trigonal Al2AsP(11-20) surface (space group P3m1), film thickness 7.8 Å by rSCAN (remark: doubtful: it includes the strain energy of another functional's geometry) → surface energy 0.82 J m-2
wurtzite ZnO (space group P63mc), (10-10) surface, 14.0 Å film by DFT (PBEsol) → surface energy 1.00 J m-2
Heusler MnCo2Si(110) surface (space group Fm-3m), film thickness 7.9 Å by DFT (PBEsol) → surface energy 2.50 J m-2
tetragonal CaC2(001) surface (space group I4/mmm), film thickness 12.7 Å by DFT (PBEsol) → surface energy 0.72 J m-2
OsPtO4 (space group Cmmm), (010) surface, 9.7 Å film by MACE-MPA-0 (machine-learned potential) → surface energy 0.75 J m-2
tetragonal MgKSb(100) surface (space group P4/nmm), film thickness 14.5 Å by vdW-DF-cx (remark: doubtful: it includes the strain energy of another functional's geometry) → surface energy 0.59 J m-2
In3NPAs (space group P3m1), (11-20) surface, 4.0 Å film by r2SCAN+rVV10 (remark: doubtful: it includes the strain energy of another functional's geometry) → surface energy 0.52 J m-2
AlN(10-10) surface, film thickness 5.4 Å by DFT-LDA (remark: doubtful: it includes the strain energy of another functional's geometry) → surface energy 2.22 J m-2
orthorhombic PdCoGe2(100) surface (space group Pmn2_1), film thickness 10.2 Å by DFT (PBEsol) → surface energy 1.63 J m-2
cubic FeCo(110) surface (space group Pm-3m), film thickness 11.9 Å by MACE-MPA-0 (machine-learned potential) → surface energy 2.43 J m-2
orthorhombic Al3Ni2Co(100) surface (space group Cmmm), film thickness 4.0 Å by DFT (PBEsol) → surface energy 2.01 J m-2
rhombohedral MgCa(11-20) surface (space group R-3m), film thickness 3.7 Å by AM05 → surface energy 0.74 J m-2